DFT results

tetragonal MnFeSi₂ in P4/mmm by r2SCAN -> magnetisation 0.19 T, spin polarisation at Fermi level -63 %
monoclinic Ba₆IrAu in C2/m by r²SCAN+rVV10 -> elastic constant (C44) 5.2 GPa, elastic constant (C55) 12.1 GPa, elastic constant (C66) 6.0 GPa, elastic constant (C15) -3.4 GPa, elastic constant (C25) 0.4 GPa, elastic constant (C35) -1.1 GPa
orthorhombic WRu₃ in Pmm2 by r2SCAN -> interband ε2 (0.5 eV) 112, interband ε2 (0.75 eV) 63, interband ε2 (1 eV) 52, interband ε2 (1.25 eV) 50, interband ε2 (1.5 eV) 44, interband ε2 (2 eV) 38
tetragonal SmBiO₂Br₂ in P4mm by r²SCAN+rVV10 -> hole mass (in the ab plane) 1.2 m_e, hole mass (along c) 7.9 m_e
tetragonal BaSr₂In₃ in P4/mmm by r2SCAN -> reflectance (450 nm) 62 %, reflectance (550 nm) 60 %, reflectance (633 nm) 59 %, reflectance (650 nm) 60 %
tetragonal Hf₂ZrNi₄Bi₂Sb₂ in I4̄2m by r2SCAN -> gap slope with pressure 8.9 meV/GPa, calculated gap slope with log volume -1.01 eV, calculated least direct gap slope with log volume -0.93 eV, hydrostatic bulk modulus 113 GPa
orthorhombic Fe₃OF₅ in Cmmm by r²SCAN+U shifted to the HSE06 gap -> refractive index at long wavelengths 1.74, electronic permittivity 3.04, refractive index at 589 nm 1.86, birefringence at long wavelengths 0.188, birefringence at 589 nm 0.181, onset of direct absorption at 1 per μm 1.59 eV
cubic V₆RuGe in Pm3̄ by r2SCAN -> reflectance (450 nm) 60 %, reflectance (550 nm) 64 %, reflectance (633 nm) 64 %, reflectance (650 nm) 66 %